monoclinic Pt5Te4 (space group P21/c) / DFT-LDA / crystal density: 13.11 g/cc / decomposition energy ΔEd (compound minus competing phases): 20 meV per atom / density of states at the Fermi level: 0.36 per eV per atom
monoclinic Al4Y2Ba6O15 (space group P2/c) / r2SCAN meta-GGA / crystal density: 5.27 g/cc / decomposition energy ΔEd (compound minus competing phases): -16 meV per atom / energy of cohesion: 6.19 eV atom⁻¹; vs experimental value: Al4Y2Ba6O15 (monoclinic): density = 5.292 g/cm³ (X-ray density)
Ba2CrMoO6 (space group I4/mmm) / r²SCAN+U / crystal density: 6.68 g/cc / decomposition energy ΔEd (compound minus competing phases): 14 meV per atom
LaMgAl4 (space group F-43m) / r2SCAN meta-GGA / crystal density: 3.60 g/cc / decomposition energy ΔEd (compound minus competing phases): 116 meV per atom / energy of cohesion: 3.54 eV atom⁻¹ / density of states at the Fermi level: 1.07 per eV per atom
Lu2Rh3Ge (space group R-3m) / r2SCAN meta-GGA / crystal density: 11.88 g/cc / decomposition energy ΔEd (compound minus competing phases): -2 meV per atom / energy of cohesion: 5.76 eV atom⁻¹ / density of states at the Fermi level: 0.56 per eV per atom
monoclinic SnTl2SeS2 (space group C2/m) / r2SCAN meta-GGA / crystal density: 6.34 g/cc / decomposition energy ΔEd (compound minus competing phases): 16 meV per atom / energy of cohesion: 3.12 eV atom⁻¹
Cu16AlB15Se32 (space group I-4) / r²SCANh / crystal density: 5.65 g/cc / decomposition energy ΔEd (compound minus competing phases): 11 meV per atom
tetragonal PbNiMg4 (space group P4/nbm) / r2SCAN meta-GGA / crystal density: 4.88 g/cc / decomposition energy ΔEd (compound minus competing phases): 117 meV per atom / energy of cohesion: 2.42 eV atom⁻¹ / density of states at the Fermi level: 0.41 per eV per atom
SiAs4Se8 (space group F-43m) / r²SCAN+rVV10 / crystal density: 4.91 g/cc / decomposition energy ΔEd (compound minus competing phases): 47 meV per atom / energy of cohesion: 3.14 eV atom⁻¹
kesterite SnBeCu2Se4 / r2SCAN meta-GGA / crystal density: 5.50 g/cc / decomposition energy ΔEd (compound minus competing phases): 18 meV per atom / energy of cohesion: 3.60 eV atom⁻¹
monoclinic Y3AsTe3 (space group P21/m) / r²SCAN+rVV10 / crystal density: 5.50 g/cc / decomposition energy ΔEd (compound minus competing phases): 53 meV per atom / energy of cohesion: 5.05 eV atom⁻¹ / density of states at the Fermi level: 0.07 per eV per atom
rhombohedral TiMgN2 (space group R-3m) / DFT (PBEsol) / crystal density: 4.30 g/cc / decomposition energy ΔEd (compound minus competing phases): -90 meV per atom
orthorhombic Hf2Sr3O7 (space group Ccce) / r2SCAN meta-GGA / crystal density: 6.96 g/cc / decomposition energy ΔEd (compound minus competing phases): 11 meV per atom / energy of cohesion: 6.69 eV atom⁻¹
monoclinic Al9Co2 (space group P21/c) / r2SCAN meta-GGA / crystal density: 3.71 g/cc / decomposition energy ΔEd (compound minus competing phases): -17 meV per atom / energy of cohesion: 4.08 eV atom⁻¹ / density of states at the Fermi level: 0.23 per eV per atom; vs experimental value: density = 3.572 g/cm³ (X-ray), cohesive energy = 3.88 eV per atom (derived from measured elemental cohesive energies and formation heat)
tetragonal Sn16Zn15NiSb32 (space group P-4), non-spin-polarized / HSEsol / crystal density: 5.80 g/cc
orthorhombic Cs2RuO4 (cesium ruthenate) (space group Pnma) / r²SCAN+rVV10 / crystal density: 4.69 g/cc / decomposition energy ΔEd (compound minus competing phases): -51 meV per atom / energy of cohesion: 4.34 eV atom⁻¹
cubic Cu15Ge4 (space group I-43d) / r2SCAN meta-GGA / crystal density: 8.84 g/cc / decomposition energy ΔEd (compound minus competing phases): 15 meV per atom / energy of cohesion: 3.88 eV atom⁻¹ / density of states at the Fermi level: 0.19 per eV per atom
monoclinic TaHfSe4 (space group C2/m) / vdW-DF-cx / crystal density: 8.27 g/cc / decomposition energy ΔEd (compound minus competing phases): 34 meV per atom / density of states at the Fermi level: 0.33 per eV per atom
orthorhombic Ga4Fe3Sc2 (space group Cmc21) / r2SCAN meta-GGA / crystal density: 6.39 g/cc / decomposition energy ΔEd (compound minus competing phases): 113 meV per atom / energy of cohesion: 4.03 eV atom⁻¹ / density of states at the Fermi level: 0.42 per eV per atom
Ti2NbGa (space group Cmcm) / r2SCAN meta-GGA / crystal density: 6.55 g/cc / decomposition energy ΔEd (compound minus competing phases): -7 meV per atom / energy of cohesion: 5.02 eV atom⁻¹ / density of states at the Fermi level: 0.78 per eV per atom
rhombohedral Cd2P2Se6 (cadmium phosphorus triselenide) (space group R-3) / r²SCAN+rVV10 / crystal density: 5.09 g/cc / decomposition energy ΔEd (compound minus competing phases): -88 meV per atom / energy of cohesion: 3.01 eV atom⁻¹; vs experimental value: density = 5.03 g/cm³ (rhombohedral, experimental)
GdTh5 (space group Cmmm) / r2SCAN meta-GGA / crystal density: 11.30 g/cc / decomposition energy ΔEd (compound minus competing phases): 45 meV per atom / energy of cohesion: 5.56 eV atom⁻¹ / density of states at the Fermi level: 1.26 per eV per atom
TiV4W (space group C2/m), no spin / r2SCAN meta-GGA / crystal density: 8.44 g/cc / energy of cohesion: 5.21 eV atom⁻¹ / density of states at the Fermi level: 1.449 per eV per atom
orthorhombic NbScP (space group Pnma) / r2SCAN meta-GGA / crystal density: 5.46 g/cc / decomposition energy ΔEd (compound minus competing phases): -33 meV per atom / energy of cohesion: 5.77 eV atom⁻¹ / density of states at the Fermi level: 0.42 per eV per atom